DFT-PBE predicts that the (110) face of Sc₂YN₃ (I4/mmm, #139) (9.3 Å thick film) has a D(E) averaged from about 0.2 eV below to about 0.2 eV above E_F of 0.015 states/eV per atom.

DFT (LDA) predicts that the (001) face of low cristobalite (silica) (5.1 Å thick film) has an electron affinity of 4.53 eV. Measurements on SiO2 (amorphous) find an electron affinity of 0.9 eV (298 K).

RPBE gives the (001) face of PtPdGeSi (P2₁/m, #11) (12.2 Å thick film) a work function φ of 4.28 eV.

DFT (r2SCAN) predicts that the (010) face of IrNiGe₂ (P2₁/m, #11) (7.2 Å thick film) has a work function φ of 4.77 eV.

PBE0@PBE predicts that InGaO₃ (R32, #155) has a theoretical largest spacing between adjacent energy levels near the Fermi level of 3.950 eV and a theoretical occupied-unoccupied gap of 3.950 eV. Experimentally, InGaO3 (β-Ga2O3 type, C2/m) has a band gap of 3.3 eV (approximate).

DFT-PBE gives Co₂PtPd (Pmmm, #47) a lowest Γ-point phonon frequency excluding acoustic modes (imaginary reported as negative) of 88.35 1/cm.

DFT-PBE gives a neutral Hf vacancy in Ti₂HfCN₂ (P3m1, #156) (periodic cell with 24 atoms) a D(E) averaged from about 0.4 eV below to about 0.4 eV above E_F of 0.272 states/eV per atom.

DFT-PBE predicts that BaHf₃O₆ (R3m, #160) has a unit-cell parameter a of 12.24 Å, a lattice parameter c of 3.149 Å, a mass per unit volume of 9.365 g/cc, a ⟨d_NN⟩ of 2.169 Å and a Ba–neighbour distance averaged over the 6 closest atoms of 2.695 Å.

DFT-PBEsol gives GaScIn₂O₆ (R3, #146) an average high-frequency dielectric constant of 4.765, a mean long-wavelength refractive index of 2.183 and a birefringence n_∥ − n_⊥ relative to the optic axis of -0.057.

MACE-MPA-0 (machine-learned potential) gives the (101̄0) face of alpha-tantalum hemicarbide (P3̄m1, #164) (8.0 Å thick film) a surface energy per unit area of 3.19 J/m2.

DFT (LDA) predicts that GaAlPAs (P3m1) has a theoretical bandgap of 1.08 eV.

DFT-PBE predicts that BiSb3SeTe5 (Cm) has a lowest Γ-point phonon frequency excluding acoustic modes (imaginary reported as negative) of 33.25 1/cm.